Simulation summary

Crystal, Symmetry, System, Theory, Shortest Sb···Sb pair distance d_min [Å]
Zn4Cd4SbSe5Te2, #25, large pair separation, PBE, 6.341